Sr₃HfTiMnO₉ in P3m1, trigonal; r2SCAN meta-GGA (remark: doubtful); direction-averaged hole mass mh (harmonic mean) 1.179 m₀
Mg3Cd3Se2Te4 in P3m1; DFT-LDA; direction-averaged hole mass mh (harmonic mean) 0.276 m₀
SrPbSn2O6 in I-42m, +3% biaxial strain in the (100) plane, other dimensions held; DFT (PBEsol); direction-averaged hole mass mh (harmonic mean) 1.366 m₀; median photon energy hν for optical transitions 6.018 eV; strain-induced change in total energy 24.34 meV atom⁻¹; mean in-plane normal stress in the tension-positive convention 9.351 GPa
Ag₂AlBO₄ in I4̄, tetragonal; DFT (PBEsol) (remark: doubtful); direction-averaged hole mass mh (harmonic mean) 3.566 m₀
KRhSe₂ in R3̄m, rhombohedral; DFT (PBEsol); direction-averaged hole mass mh (harmonic mean) 1.140 m₀; Voigt–Reuss–Hill shear modulus 30.61 GPa; polycrystalline Young's modulus (Hill) 78.08 GPa; C11 128.5 GPa; C12 39.69 GPa
Bi4Ta2O11 in P-1; r2SCAN meta-GGA (remark: doubtful); direction-averaged hole mass mh (harmonic mean) 3.517 m₀
ZnO in R3m, -1% biaxial strain in the (10-10) plane; r2SCAN meta-GGA; direction-averaged hole mass mh (harmonic mean) 0.589 m₀; strain-induced change in total energy 1.315 meV atom⁻¹; mean in-plane normal stress in the tension-positive convention -1.809 GPa [expt.: unstrained ZnO (wurtzite, P63mc): hole mass 0.58 m_e]
Ba2AuO2I in R-3m; r2SCAN meta-GGA (remark: doubtful); direction-averaged hole mass mh (harmonic mean) 4.598 m₀
LaBiIn₂O₆ in Pmn2₁, orthorhombic; r2SCAN meta-GGA (remark: doubtful); direction-averaged hole mass mh (harmonic mean) 5.600 m₀
MoSeTe in Cm, -1% biaxial strain in the (100) plane; r2SCAN+rVV10 (remark: doubtful); direction-averaged hole mass mh (harmonic mean) 1.377 m₀
SrCuSF in P4/nmm, -3.6% uniaxial strain along [001], other dimensions held; r2SCAN meta-GGA (remark: doubtful); direction-averaged hole mass mh (harmonic mean) 1.014 m₀
Tl2Cu2STe in Amm2; r2SCAN meta-GGA (remark: doubtful); direction-averaged hole mass mh (harmonic mean) 0.280 m₀